Simulation summary

(101) face of alpha-cristobalite SiO<sub>2</sub> carrying 4.9 hydroxyls per square nanometre as single silanols, C atom (in a molecule with no bond to the surface; bonded to 3 H and Si; one of 3 alike) of intact adsorbed SiMe3(OEt), 0.61 nm⁻² coverage by r2SCAN ΔSCF on r2SCAN+rVV10 geometries (remark: its lab check passed, but had no case like this) -> C 1s core-level binding energy (CLBE, from the surface's pre-adsorption vacuum level, aligned to one measured peak) 289.69 eV